Formula, Case, Functional, Remark, Number of contacts per unit area between film O and electrode Ag atoms [per nm²], "Minimum d(O–Ag) across the interface (film O, electrode Ag) [angstrom]", Mean interfacial bond length between film O and electrode Ag [angstrom], Number of contacts per unit area between film Zr and electrode Ag atoms [per nm²], "Minimum d(Zr–Ag) across the interface (film Zr, electrode Ag) [angstrom]", Mean interfacial bond length between film Zr and electrode Ag [angstrom]
polar orthorhombic ZrO2(111) thin film (space group Pca2_1) with silver (111) top and bottom electrodes shorted together, "6 cation planes thick, fcc Ag strained to fit the film, abrupt single-domain model, polarization counted from cubic fluorite, at the interface that the polarization points away from", r2SCAN+rVV10, not checked against measurements; the electrode is strained by up to 6.2%, 6.6, 2.25, 2.38, 21.9, 3.35, 3.65